{"compound": "Ag2 Ge1 O3", "space_group": "P2_12_12_1", "method": "r2SCAN+SOC", "spin-orbit-induced spin splitting in the valence band [meV]": 2, "magnitude of the conduction-band spin splitting [meV]": 0.00}
{"compound": "CuC10N2H6I4Cl2", "space_group": "P-1", "method": "r2SCAN+rVV10", "H 1s electron count per atom (filled states)": 0.7, "occupied H 1s band centre relative to the VBM [eV]": -6.44, "I 5p electron count per atom (filled states)": 4.9, "occupied I 5p band centre relative to the VBM [eV]": -1.86, "Cl 3p electron count per atom (filled states)": 5.6, "occupied Cl 3p band centre relative to the VBM [eV]": -1.79}
{"compound": "C1 N1 Sn2 V4", "space_group": "P-3m1", "method": "DFT (r2SCAN)", "size of the N NMR quadrupolar coupling CQ [MHz]": 0.140, "highest zero-field quadrupole resonance frequency of the N nuclei [MHz]": 0.105}
{"compound": "C10H20N2NiS4", "space_group": "P21/c", "method": "r2SCAN+SOC", "spin-orbit-induced spin splitting in the valence band [meV]": 0.00, "valence-band spin-splitting coefficient α [eV Å]": 0.00, "magnitude of the conduction-band spin splitting [meV]": 0.00, "CB spin-splitting coefficient α [eV Å]": 0.00}